First-principles data

At the HSE06 (partly with r2SCAN force constants) + T-matrix and Boltzmann transport level, Zn at an interstitial site (Zn(i)) in MgO (charge +2, no free-carrier scattering, 1e20 defects/cm³) (remark: the same calculation in r2SCAN missed its lab check on dopants that give free carriers; the defect's scattering is probably a little low) shows a ⟨τ_ph-def⁻¹⟩ at 2 THz of 660 ns⁻¹, a ⟨τ_ph-def⁻¹⟩ at 3 THz of 750 ns⁻¹, a ⟨τ_ph-def⁻¹⟩ at 4 THz of 350 ns⁻¹, a ⟨τ_ph-def⁻¹⟩ at 6 THz of 340 ns⁻¹, a ⟨τ_ph-def⁻¹⟩ at 8 THz of 210 ns⁻¹ and a ⟨τ_ph-def⁻¹⟩ at 12 THz of 320 ns⁻¹.
At the HSE06 (partly with r2SCAN force constants) + T-matrix and Boltzmann transport level, Y substituting for Sn (Y(Sn)) in rutile SnO2 (charge -1, no free-carrier scattering, 1e20 defects/cm³) (remark: the same calculation in r2SCAN missed its lab check on dopants that give free carriers; the defect's scattering is probably a little low) shows a ⟨τ_ph-def⁻¹⟩ at 1.5 THz of 0.42 ns⁻¹, a ⟨τ_ph-def⁻¹⟩ at 2 THz of 2.0 ns⁻¹, a ⟨τ_ph-def⁻¹⟩ at 3 THz of 49 ns⁻¹, a ⟨τ_ph-def⁻¹⟩ at 4 THz of 28 ns⁻¹, a ⟨τ_ph-def⁻¹⟩ at 6 THz of 48 ns⁻¹ and a ⟨τ_ph-def⁻¹⟩ at 8 THz of 65 ns⁻¹.
According to PBEsol (partly with r2SCAN force constants) + T-matrix and Boltzmann transport, Sb substituting for As (Sb(As)) in GaAs (neutral, 1e20 defects/cm³) (remark: the same calculation in r2SCAN missed its lab check) has a ⟨τ_ph-def⁻¹⟩ at 0.5 THz of 0.0085 ns⁻¹, a ⟨τ_ph-def⁻¹⟩ at 1 THz of 0.22 ns⁻¹, a ⟨τ_ph-def⁻¹⟩ at 1.5 THz of 4.6 ns⁻¹, a ⟨τ_ph-def⁻¹⟩ at 2 THz of 33 ns⁻¹, a ⟨τ_ph-def⁻¹⟩ at 3 THz of 18 ns⁻¹ and a ⟨τ_ph-def⁻¹⟩ at 4 THz of 3.0 ns⁻¹.
At the r2SCAN + T-matrix and Boltzmann transport level, H at an interstitial site (H(i)) in ZnO (charge +1, no free-carrier scattering, 1e20 defects/cm³) (remark: this method missed its lab check on dopants that give free carriers; the defect's scattering is probably a little low; rough, as an atom is too loosely held to be harmonic) shows a ⟨τ_ph-def⁻¹⟩ at 1.5 THz of 160 ns⁻¹, a ⟨τ_ph-def⁻¹⟩ at 2 THz of 69 ns⁻¹, a ⟨τ_ph-def⁻¹⟩ at 3 THz of 56 ns⁻¹ and a ⟨τ_ph-def⁻¹⟩ at 4 THz of 53 ns⁻¹.
According to HSE06 (partly with r2SCAN force constants) + T-matrix and Boltzmann transport, In substituting for C (In(C)) in zincblende SiC (charge +2, 3 unpaired electrons, no free-carrier scattering, 1e20 defects/cm³) (remark: the same calculation in r2SCAN missed its lab check on dopants that give free carriers; the defect's scattering is probably a little low; leaves out scattering by the defect's spin or reorientation; from a small supercell, whose images affect the defect strongly) has a ⟨τ_ph-def⁻¹⟩ at 2 THz of 3.9 ns⁻¹, a ⟨τ_ph-def⁻¹⟩ at 3 THz of 890 ns⁻¹, a ⟨τ_ph-def⁻¹⟩ at 4 THz of 35 ns⁻¹, a ⟨τ_ph-def⁻¹⟩ at 6 THz of 46 ns⁻¹, a ⟨τ_ph-def⁻¹⟩ at 8 THz of 160 ns⁻¹ and a ⟨τ_ph-def⁻¹⟩ at 12 THz of 150 ns⁻¹.
According to r2SCAN + T-matrix and Boltzmann transport, H substituting for Sb (H(Sb)) in GaSb (charge -2, H relaxed off the site, like an interstitial beside a vacancy, no free-carrier scattering, 1e20 defects/cm³) (remark: this method missed its lab check on dopants that give free carriers; the defect's scattering is probably a little low; rough, as an atom is too loosely held to be harmonic) has a ⟨τ_ph-def⁻¹⟩ at 0.5 THz of 1.0 ns⁻¹, a ⟨τ_ph-def⁻¹⟩ at 1 THz of 110 ns⁻¹, a ⟨τ_ph-def⁻¹⟩ at 1.5 THz of 120 ns⁻¹, a ⟨τ_ph-def⁻¹⟩ at 2 THz of 100 ns⁻¹ and a ⟨τ_ph-def⁻¹⟩ at 3 THz of 140 ns⁻¹.
At the r2SCAN + T-matrix and Boltzmann transport level, Mg substituting for Ga (Mg(Ga)) in β-Ga2O3 (octahedral Ga site, charge -1, no free-carrier scattering, 1e20 defects/cm³) (remark: this method missed its lab check on dopants that give free carriers; the defect's scattering is probably a little low) shows a ⟨τ_ph-def⁻¹⟩ at 1.5 THz of 0.27 ns⁻¹, a ⟨τ_ph-def⁻¹⟩ at 2 THz of 0.99 ns⁻¹, a ⟨τ_ph-def⁻¹⟩ at 3 THz of 3.8 ns⁻¹, a ⟨τ_ph-def⁻¹⟩ at 4 THz of 19 ns⁻¹ and a ⟨τ_ph-def⁻¹⟩ at 6 THz of 60 ns⁻¹.
At the PBEsol (partly with r2SCAN force constants) + T-matrix and Boltzmann transport level, a vacancy on In's site in InP (charge -3, no free-carrier scattering, 1e20 defects/cm³) (remark: the same calculation in r2SCAN missed its lab check on dopants that give free carriers; the defect's scattering is probably a little low; the change in the bonds probably reaches beyond the atoms calculated; from a small supercell, whose images affect the defect strongly; a lower structure may have been missed; this charge state may not be the stable one) shows a ⟨τ_ph-def⁻¹⟩ at 0.5 THz of 0.53 ns⁻¹, a ⟨τ_ph-def⁻¹⟩ at 1 THz of 12 ns⁻¹, a ⟨τ_ph-def⁻¹⟩ at 1.5 THz of 62 ns⁻¹, a ⟨τ_ph-def⁻¹⟩ at 2 THz of 110 ns⁻¹ and a ⟨τ_ph-def⁻¹⟩ at 3 THz of 460 ns⁻¹.
According to PBEsol (partly with r2SCAN force constants) + T-matrix and Boltzmann transport, H at an interstitial site (H(i)) in BN in F-43m (charge -1, no free-carrier scattering, 1e20 defects/cm³) (remark: the same calculation in r2SCAN missed its lab check on dopants that give free carriers; the defect's scattering is probably a little low) has a ⟨τ_ph-def⁻¹⟩ at 3 THz of 0.16 ns⁻¹, a ⟨τ_ph-def⁻¹⟩ at 4 THz of 0.59 ns⁻¹, a ⟨τ_ph-def⁻¹⟩ at 6 THz of 5.3 ns⁻¹, a ⟨τ_ph-def⁻¹⟩ at 8 THz of 120 ns⁻¹, a ⟨τ_ph-def⁻¹⟩ at 12 THz of 150 ns⁻¹ and a ⟨τ_ph-def⁻¹⟩ at 16 THz of 95 ns⁻¹.
According to PBEsol (partly with r2SCAN force constants) + T-matrix and Boltzmann transport, Li at an interstitial site (Li(i)) in InAs (charge +1, no free-carrier scattering, 1e20 defects/cm³) (remark: the same calculation in r2SCAN missed its lab check on dopants that give free carriers; the defect's scattering is probably a little low; the host's gap nearly or wholly closes in this functional) has a ⟨τ_ph-def⁻¹⟩ at 0.5 THz of 0.030 ns⁻¹, a ⟨τ_ph-def⁻¹⟩ at 1 THz of 1.4 ns⁻¹, a ⟨τ_ph-def⁻¹⟩ at 1.5 THz of 33 ns⁻¹ and a ⟨τ_ph-def⁻¹⟩ at 2 THz of 41 ns⁻¹.
At the r2SCAN + T-matrix and Boltzmann transport level, Cl on O's site in alpha-Al2O3 in R-3c (charge +1, no free-carrier scattering, 1e20 defects/cm³) (remark: this method missed its lab check on dopants that give free carriers; the defect's scattering is probably a little low) shows a ⟨τ_ph-def⁻¹⟩ at 2 THz of 0.28 ns⁻¹, a ⟨τ_ph-def⁻¹⟩ at 3 THz of 1.6 ns⁻¹, a ⟨τ_ph-def⁻¹⟩ at 4 THz of 6.2 ns⁻¹, a ⟨τ_ph-def⁻¹⟩ at 6 THz of 110 ns⁻¹, a ⟨τ_ph-def⁻¹⟩ at 8 THz of 130 ns⁻¹ and a ⟨τ_ph-def⁻¹⟩ at 12 THz of 140 ns⁻¹.
At the PBEsol (partly with r2SCAN force constants) + T-matrix and Boltzmann transport level, N substituting for O (N(O)) in GaInZnO4 in R3m (ordered model, (3 Ga + 1 Zn)-coordinated O site, neutral, 1 unpaired electron, 1e20 defects/cm³) (remark: the same calculation in r2SCAN missed its lab check; leaves out scattering by the defect's spin or reorientation; the real, disordered material conducts heat much less well) shows a ⟨τ_ph-def⁻¹⟩ at 0.5 THz of 0.0025 ns⁻¹, a ⟨τ_ph-def⁻¹⟩ at 1 THz of 0.051 ns⁻¹, a ⟨τ_ph-def⁻¹⟩ at 1.5 THz of 0.35 ns⁻¹, a ⟨τ_ph-def⁻¹⟩ at 2 THz of 2.8 ns⁻¹, a ⟨τ_ph-def⁻¹⟩ at 3 THz of 12 ns⁻¹ and a ⟨τ_ph-def⁻¹⟩ at 4 THz of 8.4 ns⁻¹.
According to HSE06 (partly with r2SCAN force constants) + T-matrix and Boltzmann transport, Ru on a lattice site (Ru(Ge)) in Ge (neutral, 1e20 defects/cm³) (remark: the same calculation in r2SCAN missed its lab check; from a small supercell, whose images affect the defect strongly) has a ⟨τ_ph-def⁻¹⟩ at 0.5 THz of 0.0099 ns⁻¹, a ⟨τ_ph-def⁻¹⟩ at 1 THz of 0.20 ns⁻¹, a ⟨τ_ph-def⁻¹⟩ at 1.5 THz of 1.8 ns⁻¹, a ⟨τ_ph-def⁻¹⟩ at 2 THz of 42 ns⁻¹, a ⟨τ_ph-def⁻¹⟩ at 3 THz of 47 ns⁻¹ and a ⟨τ_ph-def⁻¹⟩ at 4 THz of 13 ns⁻¹.
At the r2SCAN + T-matrix and Boltzmann transport level, Pt on a lattice site (Pt(Si)) in Si (neutral, 1e20 defects/cm³) (remark: this method missed its lab check; rough, as its electronic state depends on the k-points; rough, as an atom is too loosely held to be harmonic) shows a ⟨τ_ph-def⁻¹⟩ at 1 THz of 120 ns⁻¹, a ⟨τ_ph-def⁻¹⟩ at 1.5 THz of 49 ns⁻¹, a ⟨τ_ph-def⁻¹⟩ at 2 THz of 120 ns⁻¹, a ⟨τ_ph-def⁻¹⟩ at 3 THz of 310 ns⁻¹, a ⟨τ_ph-def⁻¹⟩ at 4 THz of 140 ns⁻¹ and a ⟨τ_ph-def⁻¹⟩ at 6 THz of 130 ns⁻¹.
At the PBEsol (partly with r2SCAN force constants) + T-matrix and Boltzmann transport level, As substituting for Al (As(Al)) in AlN (neutral, 1e20 defects/cm³) (remark: the same calculation in r2SCAN missed its lab check) shows a ⟨τ_ph-def⁻¹⟩ at 2 THz of 5.8 ns⁻¹, a ⟨τ_ph-def⁻¹⟩ at 3 THz of 260 ns⁻¹, a ⟨τ_ph-def⁻¹⟩ at 4 THz of 160 ns⁻¹, a ⟨τ_ph-def⁻¹⟩ at 6 THz of 120 ns⁻¹, a ⟨τ_ph-def⁻¹⟩ at 8 THz of 110 ns⁻¹ and a ⟨τ_ph-def⁻¹⟩ at 12 THz of 110 ns⁻¹.
At the r2SCAN + T-matrix and Boltzmann transport level, B on C's site in C in Fd-3m (charge -1, no free-carrier scattering, 1e20 defects/cm³) (remark: this method missed its lab check on dopants that give free carriers) shows a ⟨τ_ph-def⁻¹⟩ at 4 THz of 0.0055 ns⁻¹, a ⟨τ_ph-def⁻¹⟩ at 6 THz of 0.029 ns⁻¹, a ⟨τ_ph-def⁻¹⟩ at 8 THz of 0.094 ns⁻¹, a ⟨τ_ph-def⁻¹⟩ at 12 THz of 0.57 ns⁻¹, a ⟨τ_ph-def⁻¹⟩ at 16 THz of 3.7 ns⁻¹ and a ⟨τ_ph-def⁻¹⟩ at 24 THz of 8.4 ns⁻¹.
At the HSE06 (partly with r2SCAN force constants) + T-matrix and Boltzmann transport level, Ge substituting for Ga (Ge(Ga)) in GaN (charge +1, no free-carrier scattering, 1e20 defects/cm³) (remark: the same calculation in r2SCAN missed its lab check on dopants that give free carriers; the defect's scattering is probably a little low) shows a ⟨τ_ph-def⁻¹⟩ at 1 THz of 0.0030 ns⁻¹, a ⟨τ_ph-def⁻¹⟩ at 1.5 THz of 0.016 ns⁻¹, a ⟨τ_ph-def⁻¹⟩ at 2 THz of 0.054 ns⁻¹, a ⟨τ_ph-def⁻¹⟩ at 3 THz of 0.33 ns⁻¹, a ⟨τ_ph-def⁻¹⟩ at 4 THz of 1.6 ns⁻¹ and a ⟨τ_ph-def⁻¹⟩ at 6 THz of 9.3 ns⁻¹.
At the r2SCAN + T-matrix and Boltzmann transport level, Ru substituting for B (Ru(B)) in cubic BAs in F-43m (charge +1, no free-carrier scattering, 1e20 defects/cm³) (remark: this method missed its lab check on dopants that give free carriers) shows a ⟨τ_ph-def⁻¹⟩ at 1.5 THz of 0.64 ns⁻¹, a ⟨τ_ph-def⁻¹⟩ at 2 THz of 3.1 ns⁻¹, a ⟨τ_ph-def⁻¹⟩ at 3 THz of 210 ns⁻¹, a ⟨τ_ph-def⁻¹⟩ at 4 THz of 64 ns⁻¹, a ⟨τ_ph-def⁻¹⟩ at 6 THz of 58 ns⁻¹ and a ⟨τ_ph-def⁻¹⟩ at 8 THz of 31 ns⁻¹.
According to HSE06 (partly with r2SCAN force constants) + T-matrix and Boltzmann transport, Mg substituting for Al (Mg(Al)) in AlAs (charge -1, no free-carrier scattering, 1e20 defects/cm³) (remark: the same calculation in r2SCAN missed its lab check on dopants that give free carriers; the defect's scattering is probably a little low) has a ⟨τ_ph-def⁻¹⟩ at 0.5 THz of 0.0091 ns⁻¹, a ⟨τ_ph-def⁻¹⟩ at 1 THz of 0.16 ns⁻¹, a ⟨τ_ph-def⁻¹⟩ at 1.5 THz of 1.1 ns⁻¹, a ⟨τ_ph-def⁻¹⟩ at 2 THz of 9.8 ns⁻¹, a ⟨τ_ph-def⁻¹⟩ at 3 THz of 57 ns⁻¹ and a ⟨τ_ph-def⁻¹⟩ at 4 THz of 32 ns⁻¹.
At the HSE06 (partly with r2SCAN force constants) + T-matrix and Boltzmann transport level, Mg substituting for Ge (Mg(Ge)) in zincblende GeSi (ordered model, neutral, 2 unpaired electrons, 1e20 defects/cm³) (remark: the same calculation in r2SCAN missed its lab check; leaves out scattering by the defect's spin or reorientation; the change in the bonds probably reaches beyond the atoms calculated; rough, as its electronic state depends on the k-points; the real, disordered material conducts heat much less well) shows a ⟨τ_ph-def⁻¹⟩ at 0.5 THz of 0.057 ns⁻¹, a ⟨τ_ph-def⁻¹⟩ at 1 THz of 1.0 ns⁻¹, a ⟨τ_ph-def⁻¹⟩ at 1.5 THz of 6.4 ns⁻¹, a ⟨τ_ph-def⁻¹⟩ at 2 THz of 40 ns⁻¹, a ⟨τ_ph-def⁻¹⟩ at 3 THz of 110 ns⁻¹ and a ⟨τ_ph-def⁻¹⟩ at 4 THz of 74 ns⁻¹.
At the PBEsol (partly with r2SCAN force constants) + T-matrix and Boltzmann transport level, Al at an interstitial site (Al(i)) in bixbyite In2O3 in Ia-3 (charge +3, no free-carrier scattering, 1e20 defects/cm³) (remark: the same calculation in r2SCAN missed its lab check on dopants that give free carriers; the defect's scattering is probably a little low) shows a ⟨τ_ph-def⁻¹⟩ at 0.5 THz of 0.29 ns⁻¹, a ⟨τ_ph-def⁻¹⟩ at 1 THz of 6.9 ns⁻¹, a ⟨τ_ph-def⁻¹⟩ at 1.5 THz of 73 ns⁻¹, a ⟨τ_ph-def⁻¹⟩ at 2 THz of 99 ns⁻¹, a ⟨τ_ph-def⁻¹⟩ at 3 THz of 140 ns⁻¹ and a ⟨τ_ph-def⁻¹⟩ at 4 THz of 140 ns⁻¹.
At the HSE06 (partly with r2SCAN force constants) + T-matrix and Boltzmann transport level, P on Si's site in β-Si3N4 in P63/m (charge +1, no free-carrier scattering, 1e20 defects/cm³) (remark: the same calculation in r2SCAN missed its lab check on dopants that give free carriers; the defect's scattering is probably a little low; this method makes the pure crystal's conductivity far too high) shows a ⟨τ_ph-def⁻¹⟩ at 2 THz of 0.032 ns⁻¹, a ⟨τ_ph-def⁻¹⟩ at 3 THz of 0.38 ns⁻¹, a ⟨τ_ph-def⁻¹⟩ at 4 THz of 0.62 ns⁻¹, a ⟨τ_ph-def⁻¹⟩ at 6 THz of 3.4 ns⁻¹, a ⟨τ_ph-def⁻¹⟩ at 8 THz of 12 ns⁻¹ and a ⟨τ_ph-def⁻¹⟩ at 12 THz of 25 ns⁻¹.
According to PBEsol (partly with r2SCAN force constants) + T-matrix and Boltzmann transport, C substituting for Zr (C(Zr)) in monoclinic ZrO2 in P21/c (neutral, C relaxed off the site, like an interstitial beside a vacancy, 1e20 defects/cm³) (remark: the same calculation in r2SCAN missed its lab check; the host's anharmonic force constants fit less well than usual) has a ⟨τ_ph-def⁻¹⟩ at 1.5 THz of 8.8 ns⁻¹, a ⟨τ_ph-def⁻¹⟩ at 2 THz of 29 ns⁻¹, a ⟨τ_ph-def⁻¹⟩ at 3 THz of 130 ns⁻¹, a ⟨τ_ph-def⁻¹⟩ at 4 THz of 160 ns⁻¹, a ⟨τ_ph-def⁻¹⟩ at 6 THz of 220 ns⁻¹ and a ⟨τ_ph-def⁻¹⟩ at 8 THz of 210 ns⁻¹.
According to r2SCAN + T-matrix and Boltzmann transport, Ti substituting for B (Ti(B)) in zincblende BP (charge +1, Ti relaxed off the site, no free-carrier scattering, 1e20 defects/cm³) (remark: this method missed its lab check on dopants that give free carriers) has a ⟨τ_ph-def⁻¹⟩ at 1.5 THz of 0.19 ns⁻¹, a ⟨τ_ph-def⁻¹⟩ at 2 THz of 0.64 ns⁻¹, a ⟨τ_ph-def⁻¹⟩ at 3 THz of 4.3 ns⁻¹, a ⟨τ_ph-def⁻¹⟩ at 4 THz of 36 ns⁻¹, a ⟨τ_ph-def⁻¹⟩ at 6 THz of 190 ns⁻¹ and a ⟨τ_ph-def⁻¹⟩ at 8 THz of 170 ns⁻¹.